| compound | symmetry | case | theory | γ_surf [J m⁻²] |
|---|---|---|---|---|
| intermetallic TaWMo | Fmm2 | (100) slab, 4.8 Å thick film | GGA-PBEsol | 3.78 |